DFT results

KAs2 (space group Fd-3m) by MACE-MPA-0 (machine-learned potential) (remark: without LO-TO splitting) → highest Γ-point phonon frequency 136 cm⁻¹